First-principles data

## LaGaAlN3 (Cc)
r2SCAN meta-GGA results
mean atomic volume: 13.6 Å³ per atom

## CrVWO6 (P4_2nm), double counting: following, bands: r2scan, kelvin: 600, wavelength: 633
r²SCAN+DMFT at 600 K with no U on the anions, paramagnetic, at long wavelengths results
n(ω→0) from DMFT: 2.87

## RbAgSe2 (P4/mbm), (201) surface
r²SCAN+rVV10 results
surface energy: 0.31 J/m^2

## NaCd12In (Fm-3c)
r2SCAN meta-GGA results
net magnetic moment μ: 0.00 μ_B/atom

## strontium peroxide (I4/mmm)
r²SCAN+rVV10 results
net magnetic moment μ: 0.00 μ_B/atom

## scandium sesquisulfide (C2/m)
r2SCAN meta-GGA results
mean atomic volume: 21.6 Å³ per atom

## KMo2O4 (P-1), temperature: 900, bands: hse06, carriers: electrons, doping: 19
AMSET without the carriers' screening of phonons (r²SCAN's bands fitted to HSE06's, with spin-orbit coupling) results
AMSET-calculated electron mobility μe at 900 K: 0.0 cm² V⁻¹ s⁻¹
second-best-axis μn at 900 K computed with AMSET: 0.0 cm² V⁻¹ s⁻¹
ratio of POP to total scattering rate for electrons in the pristine crystal at T = 900 K: 92 %
1/τ_POP (electrons, pure crystal, 900 K): 788.5 per ps
μn from AMSET at 900 K and 10¹⁹ electrons/cm³: 0.0 cm² V⁻¹ s⁻¹
electron conductivity σn at 900 K (10¹⁹ electrons/cm³, AMSET): 1 S/cm

## K3V5O14 (P-1), temperature: 300
r²SCAN+rVV10 results
maximum directional lattice thermal conductivity at room temperature from the Boltzmann transport equation with r2SCAN: 0.86 W/(m·K)
mean κ_lat at room temperature with no phonon–isotope scattering (r2SCAN phonon BTE): 0.75 W/(m·K)
four-phonon scattering rate of heat-carrying phonons normalized to their total rate at room temperature (Boltzmann equation, r2SCAN functional): 7.5 %
Λ50 at room temperature (phonon BTE, r2SCAN): 18.5 nm
lattice thermal conductivity κa at room temperature from r2SCAN BTE calculations: 0.63 W/(m·K)
b-axis lattice thermal conductivity at room temperature from the Boltzmann transport equation with r2SCAN: 0.82 W/(m·K)

## ZnSiSb2 (I-42d), temperature: 300
derived from AMSET without the carriers' screening of phonons (r²SCAN's bands fitted to HSE06's, with spin-orbit coupling), and from the phonons' Boltzmann equation (r²SCAN) results
zT_max (n-type, 300 K, calculated κ_lat): 0.10

## Mg3VS4 (R-3m)
r²SCAN+rVV10 results
net magnetic moment μ: 0.00 μ_B/atom

## HfZr7O12S4 (P222_1), temperature: 300
r2SCAN meta-GGA results
mean κ_lat at room temperature with no phonon–isotope scattering (r2SCAN phonon BTE): 3.23 W/(m·K)
four-phonon scattering rate of heat-carrying phonons normalized to their total rate at room temperature (Boltzmann equation, r2SCAN functional): 8.8 %
Λ50 at room temperature (phonon BTE, r2SCAN): 3.4 nm

## MgAl2SiN4 (P2_1)
r2SCAN meta-GGA results
net magnetic moment μ: 0.00 μ_B/atom

## 2H-niobium diselenide (P6_3/mmc)
r2SCAN meta-GGA results
compression modulus: 33 GPa
experimental value: bulk modulus = 41 GPa

## ZrTi2 (P6/mmm), (11-20) surface
r2SCAN meta-GGA results
surface energy: 1.93 J/m^2

## NbPo3 (Cmcm)
linear response in PBEsol, with spin-orbit coupling results
electron-phonon coupling constant λ including spin-orbit coupling: 0.36

## ZnMnS2 (Pna2_1), (100) surface
r2SCAN meta-GGA results
surface energy: 0.54 J/m^2

## YGaN2 (Fdd2)
r2SCAN meta-GGA results
formation energy from the elements: -1.07 eV/atom

## LiGeTe2 (P-1)
r2SCAN meta-GGA results
formation energy from the elements: -0.50 eV/atom

## B2 TaW
r2SCAN meta-GGA results
mean atomic volume: 16.8 Å³ per atom

## Ti3BeB5 (Cmcm)
r2SCAN meta-GGA results
mean atomic volume: 8.9 Å³ per atom

## cesium ferrate(VI) (Pnma)
r2SCAN meta-GGA results
⁵⁷Fe Mössbauer quadrupole splitting ΔEQ: 0.06 mm/s

## Ge2Te3 (R-3m), (11-26) surface
DFT (PBEsol) results
surface energy: 0.34 J/m^2

## Nd2PdPtO5 (P4_1)
r2SCAN meta-GGA results
compression modulus: 156 GPa

## Y4InN3 (P63/mmc)
r2SCAN meta-GGA results
calculated density: 5.95 g/cm3
signed distance to the hull of all other phases (positive above): 31 meV/atom
E_coh: 5.75 eV/atom
electronic density of states at the Fermi level N(EF): 0.23 per eV per atom

## LiAg3Sc4S8 (R-3m)
r²SCAN+rVV10 results
compression modulus: 80 GPa

## La2MgSi2S2 (R-3m), spin-orbit: if heavy
phonons alone in r²SCAN, at 300 K results
intrinsic (phonon-limited) resistivity ρe-ph at room temperature (r²SCAN plus SOC correction, if any): 27.51 uOhm cm
electron λ_mfp (300 K, r2SCAN, any SOC correction applied): 10.6 nm

## Al6TeO12 (R-3), temperature: 300, mass of: Te, mass: 54.0
Boltzmann equation in r²SCAN, with Te's mass set to 54 results
coherence fraction κC/(κP + κC) at room temperature from r2SCAN BTE calculations with one element's mass modified: 3.12 %
Γ_4ph/Γ_total of heat-carrying phonons at room temperature (r2SCAN, BTE, mass of one element changed): 2.2 %
κ-weighted median phonon MFP at room temperature with mass substitution on one element (Boltzmann transport, r2SCAN meta-GGA): 50.3 nm
κL along a at room temperature (BTE, r2SCAN, one element's mass modified): 25.33 W/(m·K)
b-direction κph at room temperature from the Peierls–Boltzmann equation at the r²SCAN level, with one element assigned a different atomic mass: 25.33 W/(m·K)
phonon thermal conductivity in the c direction at room temperature from the BTE with r2SCAN force constants and one element assigned a different mass: 28.90 W/(m·K)

## Sc6Os6Ge4BAs (P-62m)
r2SCAN meta-GGA results
formation energy from the elements: -0.72 eV/atom

## LaRhSi (P2_13)
PBEsol with the coupling to phonons results
electronic specific heat coefficient γ: 3.01 mJ/(mol K²)

## In2TiSe5 (P-1)
r²SCAN+rVV10 results
mean atomic volume: 25.4 Å³ per atom

## orthorhombic strontium hafnate (Pnma)
r2SCAN meta-GGA results
calculated density: 7.64 g/cm3
signed distance to the hull of all other phases (positive above): -49 meV/atom
E_coh: 6.99 eV/atom
experimental value: density = 7.6 g/cm³ (orthorhombic perovskite)

## RhAlSi6 (R-3)
HSE06 hybrid DFT results
theoretical band-gap energy: 0.60 eV